DFT results

Ba$_{2}$La$_{2}$Ag$_{2}$SeS$_{5}$ (Cm, #8); GGA-PBEsol; lowest Γ-point phonon frequency excluding acoustic modes (imaginary reported as negative) 20.77 cm^-1
silver(III) oxide (Fdd2, #43), biaxial ε$_{∥}$ = -1%, (100) plane; HSE; maximum first-shell bond length around silver 2.041 angstrom; (100) out-of-plane strain 0.621 %
Zn$_{5}$AgSi (P4/mmm, #123); GGA-PBEsol; DOS near E$_{F}$ (about ±0.2 eV) 0.235 states/eV per atom
HfV$_{3}$Al$_{2}$C$_{2}$ (P3m1, #156); GGA-PBEsol; cell volume per atom 13 Å3/atom
Cd$_{2}$Zn$_{2}$S$_{3}$Se (R3m, #160); DD-r²SCANH; calculated electronic band gap 2.7 eV
Cd2SiTe4 (I-42m); r²SCAN; formation enthalpy -0.4 eV atom⁻¹
PdCuAsS (P4/nmm); r²SCAN; cell volume per atom 21 Å3/atom
GaGeP (P3m1, #156), +4.5% shear, axes [0001] and [11$\bar{2}$0]; HSE; lowest Γ-point phonon frequency excluding acoustic modes (imaginary reported as negative) 65.80 cm^-1